First-principles data

At the RPBE//rev-vdW-DF2 level, Al(dmap) adsorbed on Al/Cu-terminated θ-CuAl2(101) (dmap: 1-dimethylamino-2-propoxide) (remark: the same calculation in rev-vdW-DF2 missed its lab check) shows a formation energy (against Al(s), CH4(g), H2O(g), NH3(g) and H2(g)) of 4.32 eV.
At the r2SCAN-D4/SMD//B3LYP-D4 with 12 explicit outer waters level, the aqueous equilibrium [Ce(H2O)8]³⁺ + H2NSO3⁻ ⇌ [Ce(H2NSO3)(H2O)8]²⁺ (ligand, in any protonation state: sulfamate) (remark: the same calculation in ωB97M-V/SMD missed its lab check; the method's mean absolute error on like measurements is 2.9 log units; Ce's f orbital was held fixed, which can move it by several kJ/mol) shows a log10 of the binding constant at 25 °C of 3.1.
According to r2SCAN, boron arsenide (#216) (in shear on (001) along [110], other stresses relaxed) has a strain energy (at 21% shear strain) of 270.9 meV/atom, a strain energy (at 24.5% shear strain) of 354.6 meV/atom, a strain energy (at 26.2% shear strain) of 396.7 meV/atom, a strain energy (at 26.7% shear strain) of 407.7 meV/atom, a strain energy (at 27.1% shear strain) of 416.7 meV/atom and a strain energy (at 27.6% shear strain) of 426.6 meV/atom.
At the r2SCAN level, a Zn atom (neighbours O at 1.90, 1.97 and 2.02 Å; H at 1.64 Å; nearest metal Zn at 2.72 Å; 1.64 Å from the defect) at an O vacancy with one H 2.3 Å away (charge -1; as H on metal; the missing O was bonded to 1 In, 1 Ga and 1 Zn; the metals nearest to the vacant site are Ga at 1.6 Å, In at 1.8 Å, Zn at 2.6 Å, Zn at 2.9 Å and Ga at 3.4 Å) in amorphous In-Ga-Zn-O (In:Ga:Zn = 2:1:1) (remark: such values missed their lab check; a learned potential made the glass; metals trap two of the electrons, and in HSE06 such forms are almost never as stable as charge +1; the sign means little, as η is near 1) shows a quadrupole coupling C_Q of ⁶⁷Zn of -19.2 MHz and a field-gradient asymmetry η of 0.87.
At the r2SCAN level, Bi diffusing by the vacancy mechanism in tantalum disilicide (#180) (on Si's site, paired with a vacancy of Si) (remark: this method missed its lab check) shows an activation energy of diffusion at a fixed vacancy concentration of 0.48 eV.
According to r2SCAN ΔSCF on HSE06 geometries, an N atom (bonded to 4 Ga at 1.94 to 1.96 Å; 3.2 Å from the defect's centre; 3.5 Å into the GaN from the interface at the N face (000-1) of GaN) at an N vacancy (charge 0; spin moment 1 μB; 3.6 Å into the GaN from the interface at the N face (000-1) of GaN) in a stack of pseudomorphic Al0.25Ga0.75N/GaN(0001) (remark: atoms' shifts narrowly missed their lab check; one small model of the interface; the alloy is an ordered stand-in; the mean of any spin-split line) has a core-level N 1s binding-energy shift (relative to the same atom without the defect) of -0.13 eV.
At the PBEsol on rescaled r2SCAN geometries level, an isolated [110] nanowire with a diameter of 0.97 nm, made of osmium monosilicide (#221) (24 atoms per repeat, as Os12Si12) shows a density of states at the Fermi level of 0.376 states/(eV atom).
According to B3LYP-D4/C-PCM, the aqueous cleavage of the Ga-O bond of GaCl2(H2O)-OGa(OH)2(H2O) (a cluster model of Ga2O3) by HF (3 further explicit waters, etchant at 1 mol/L, a path on which the metal first binds the new group) (remark: this method missed its lab check; the metal has fewer neighbors than in many solids, so may react far more easily than its film; the metal may hold too few waters; ωB97M-V's barriers on metals are below measured ones; forms with a further bridge, which can be much lower, were left out) has a Gibbs energy rise at 25 °C (between the two points that set ωB97M-V's barrier) of 36.0 kJ/mol.
At the HSE06 ΔSCF on r2SCAN+rVV10 geometries level, a C atom (bonded to H, 2 C and Pt) of intact adsorbed Pt(MeCp)Me3 on clean GaAs(110) (coverage 0.74 per nm²) (remark: its lab check passed, but had no case like this; partly dissociated, with a bond stretched by over 18%) shows a core-level C 1s binding energy (from the vacuum level of the adsorbate-free surface, calibrated to one measured line) of 288.96 eV.
At the r2SCAN+rVV10 level, the etch step HCl(g) → Cl (on 1 In) + H (on 1 As) (HCl splitting its H-Cl bond, starting over In and As) on clean InAs(110) surface (1.57 nm² cell) (remark: so low a frequency is only rough) shows a lower bound on the transition state's imaginary frequency of 66 cm-1.
According to HSE06-D3(BJ)//r2SCAN+rVV10, the etch step (*Ge)2(*GeI)GeI + H(g) → Ge-H-Ge, with the radical bridging the two atoms whose bond has parted (H• breaking the Ge-Ge back bond) on dimer-reconstructed Ge(100)-(2×1) surface with each dimer atom capped by one I (1.28 nm² cell) (remark: not checked against measurements; a structure isn't fully relaxed; its electronic state is in doubt) has a reaction energy (from the separated reactants to the product) of -0.91 eV.
At the HSE06-D3(BJ)//r2SCAN+rVV10 level, the reaction H* + H* → H2(g) (recombinative desorption) at facing atoms of two dimer rows (Ge-H and Sn-H) on H-covered Ge(001)-2×1 (2.56 nm² cell) (remark: not checked against measurements) shows a reaction energy (to the separated products) of 1.42 eV, a reaction energy (to the adsorbed products, before desorption) of 1.34 eV and a desorption energy of the gaseous product of 0.07 eV.
According to r2SCAN, the V_Ta–Cl complex in AlTa2C (#194) (Cl next to 3 Al and 1 Ta) (remark: not checked against measurements) has a binding energy of interstitial Cl to the vacancy (positive if they attract, without zero-point energy) of 1.65 eV and a binding energy of interstitial Cl to the vacancy (positive if they attract, with zero-point energy) of 1.66 eV.
At the ωB97X-D3(BJ) level, the gas-phase abstraction by F from Al(CH3CH(CH3)O)(CH3)2, giving Al(CH3C(CH3)O)(CH3)2 + HF shows an activation entropy at 298 K and 1 bar (from separated reactants, doublet path) of -147.4 J/(mol K) and a zero-point contribution to the activation enthalpy (from separated reactants, doublet path) of -9.3 kJ/mol.
According to PBE0-D3(BJ)/SMD//B3LYP-D4, the aqueous cleavage of the Si-Si bond of SiH3-SiH3 (a cluster model of silicon) by water (4 further explicit waters, in pure water, associative path) (remark: this method missed its lab check) has a Gibbs energy barrier at 25 °C (largest rise from the reactants or any minimum reached first) of 123.1 kJ/mol and a log10 of the Eyring rate per bond in s⁻¹ (25 °C, in pure water) of -8.8.
According to r2SCAN, an O vacancy in amorphous In-Ga-Zn oxide (In:Ga:Zn = 10:1:1) (mean over sites) (remark: a learned potential made the glass; not checked against measurements; the RPA puts such levels lower in energy; leaves out sites that trap nothing, so probably too deep for the whole film; some of its traps are shallow in r2SCAN, and may ionise in a larger cell) has a transition level below conduction band (+2/0) of -0.75 eV.
At the r2SCAN+rVV10 level, the reaction Si-O + CH3OH → Si-OCH3 + H-O of one molecule with one Si-O bond in organosilicate glass (SiCOH) with CH3/Si = 1/3 (Si30C10O55H30 model) (at one 1.64 Å bond picked as typical, with the attacked Si bonded to 3 O and 1 C, and the leaving O to 2 Si at an angle of 132° to the bond) (remark: this method missed its lab check on reaction energies; the glass is a bond-switching model) shows a reaction energy (from the free gas and the empty glass, negative if favourable) of 0.19 eV.
At the r2SCAN+rVV10 level, the etch step (*Si)3Si(OH) + HF(g) + HF(g) → (*Si)3SiF + HF(g) + H2O(g) (HF replacing OH, with a second HF as the proton's relay) on Si(111), with one OH on each top Si atom (1.15 nm² cell) (remark: its k-points omit Γ, so the gap may be too wide) shows a lowest unoccupied level of the slab (after the step, with any gaseous product gone, relative to vacuum) of -3.46 eV.
According to RPBE//rev-vdW-DF2, atomic H adsorbed on Al/Ni-terminated NiAl(110) precovered with 3.0 (EtCp) per nm² (1.64 nm² cell) (remark: the same calculation in rev-vdW-DF2 missed its lab check on clean surfaces) has a formation energy (against H2(g)) of -0.23 eV.
According to transition-state theory on r2SCAN+rVV10, the reaction O-SiHCl2* + H2O → O-SiCl2(OH)* + H2 (co-reactant's ligand exchange; following O-H* + SiHCl3 → O-SiHCl2* + HCl; the grafted Si is bonded to one O of the surface) on (101)-oriented alpha-cristobalite SiO2 with a silanol number of 4.9 OH/nm2 (all single silanols) (1.63 nm² cell) (remark: this method missed its lab check on barriers) has a log10 of the rate constant of crossing the barrier in s⁻¹ (from the adsorbed state, 300 °C) of 1.3 and a log10 of the rate constant of crossing the barrier in s⁻¹ (from the adsorbed state, 400 °C) of 2.7.
According to r2SCAN-D4//ωB97X-D3(BJ), the gas-phase dissociative ionization e⁻ + S(NEtMe)2 → S(NEtMe)⁺ + NEtMe + 2 e⁻ (remark: not checked against measurements) has a thermochemical threshold energy at 0 K of 9.36 eV.
According to HSE06, Mn on Ti's site in rutile TiO2 (P42/mnm) (net spin 4 μB at charge +1 and 3 μB at charge 0) (remark: the same atoms are lower as another defect; depends on the cell's size; such values missed their lab check) has an effective phonon energy (charge +1, along the +1/0 configuration coordinate) of 25 meV, a relaxation energy (charge 0, from the geometry of charge +1) of 1.17 eV, a Huang Rhys factor (charge 0, from the geometry of charge +1) of 36, an effective phonon energy (charge 0, along the +1/0 configuration coordinate) of 27 meV and an emission width at 0 K (electron capture at charge +1) of 0.49 eV.
According to ωB97X-D3(BJ), gaseous In(CH3CH2O)Cl2 has a dipole moment of 1.97 D.
According to r2SCAN ΔSCF, La on Al's site next to Mg on Al's site in alpha-Al2O3 (R-3c) (charge -1, atom: Mg with 6 O at 1.91 to 2.14 Å, part of the defect) (remark: such values missed their lab check, which had only other elements; the frozen core may make Mg's shifts 10 to 20% too large) has a core-level Mg 2p binding-energy shift (relative to Mg on Al's site at charge -1) of 0.12 eV, an initial-state part of the Mg 2p shift (relative to Mg on Al's site at charge -1) of 0.15 eV and a final-state (screening) part of the Mg 2p shift (relative to Mg on Al's site at charge -1) of -0.03 eV.
According to rev-vdW-DF2, Ru(CH2CHCHCH2)(PhEt) adsorbed on Ru(0001) precovered with 7.5 CO per nm² (1.59 nm² cell, PhEt: ethylbenzene) (remark: an adsorbate's ring lies on the surface, and has nearly left its metal; an adsorbed state may be short-lived) has a shortest bond from adsorbate Ru to surface Ru of 2.53 Å, a shortest bond from adsorbate C to surface Ru of 2.16 Å, a longest Ru-C bond length within the adsorbate of 2.24 Å and a longest C-C bond length within the adsorbate of 1.52 Å.
According to ωB97M-V/SMD//B3LYP-D4, the second intermediate along the pathway by which HF breaks the Si–Ge bond of Si(OH)3-Ge(GeH3)3 (a cluster representing SiGe) in water (3 further explicit waters, etchant at 1 mol/L, associative path; at this point: with the bond broken and a new group on the center) has an intrinsic atomic orbital charge on the central Si of 2.00 e, an intrinsic atomic orbital charge on the leaving Ge of -0.46 e and a Si-F Wiberg bond order (new bond) of 0.62.
At the r2SCAN+rVV10 level, AlN(0001), with NH2 on three in four of the top Al atoms and NH3 on the rest, after adsorbing 1.0 HCl per nm² (1.00 nm² cell) (remark: a rebuilt layer, which a real surface needn't reach; the polar slab has an unscreened field) shows a mean Bader charge (added H bonded to 1 N) of 0.38 e and a mean H-N bond length (added H bonded to 1 N) of 1.026 Å.
At the RPBE at r2SCAN's lattice level, the B-Sc pair (BMg–ScMg) in magnesium oxide (charge -1, Cs symmetry) shows a bond length B-O (at the defect) of 1.400 Å.
According to LAK on r2SCAN geometries, an O atom (bonded to 4 In; 2.93 Å from the defect) at an O vacancy with one H 3.8 Å away (charge -1; as H on metal; the missing O was bonded to 3 In; the metals nearest to the vacant site are In at 1.8 Å, In at 1.9 Å, In at 2.2 Å, In at 3.5 Å and In at 3.5 Å) in In2O3 with an amorphous structure (remark: such values missed their lab check; a learned potential made the glass; it may ionize in a larger cell; metals trap two of the electrons, and in HSE06 such forms are almost never as stable as charge +1) has a quadrupole coupling C_Q of ¹⁷O of -1.05 MHz.
At the optB86b-vdW on r2SCAN geometries level, Sb diffusing by the vacancy mechanism in titanium disilicide (#63) (on Si's site, paired with a vacancy of Si, axes a < c < b) (remark: not checked against measurements; activation energies built on it missed their lab check) shows a migration barrier (within the (010) plane) of 1.07 eV, a upper bound on the migration barrier (in all three dimensions) of 2.55 eV and a top of the highest hop in which the guest moves (above the lowest guest-vacancy pair) of 0.70 eV.
At the RPBE//rev-vdW-DF2 level, the N(CH3)2 dissociation step Mo((CH3)3CN)2(N(CH3)2)2* → Mo((CH3)3CN)2(N(CH3)2)* + N(CH3)2* on Mo(110), CO precoverage 4.6 nm⁻² (1.75 nm² cell) (remark: any barrier to entering the layer is left out) shows an energy of the transition state relative to the gas-phase reactant of 0.44 eV.
According to harmonic transition-state theory on r2SCAN+rVV10//rev-vdW-DF2, the surface reaction of adsorbed Si2H6 with adsorbed F, giving adsorbed SiH3SiH2 and HF, on Si-terminated tetragonal WSi2(112) carrying 14.5 pre-adsorbed F per nm² (1.24 nm² cell) (remark: the same calculation in rev-vdW-DF2 missed its lab check on clean surfaces' barriers; the surface itself rearranges; the layer rearranges into a lower form than its reference; the layer has a lower arrangement that the search missed; the layer rearranges into a higher form than its reference, and a lower one may exist; may include a further rebuilding of the surface) has a log10 of the forward rate constant in s⁻¹ (200 °C, per site at unit coverages) of -13.8, a log10 of the forward rate constant in s⁻¹ (300 °C, per site at unit coverages) of -9.4 and a log10 of the forward rate constant in s⁻¹ (400 °C, per site at unit coverages) of -6.3.